InGaZnO<sub>4</sub> in the amorphous phase, metal with a share of the trapped electrons at an O vacancy holding one H (charge -1; with two electrons trapped on metals) by r2SCAN ΔSCF (remark: not checked against measurements; a learned potential made the glass; some sites may ionize in a larger cell; some sites include a lasting rearrangement of the glass; most sites are probably less stable than at charge +1) -> 1σ spread of the Zn 2p core-level binding-energy shift over 19 sites where that atom is Zn 0.34 eV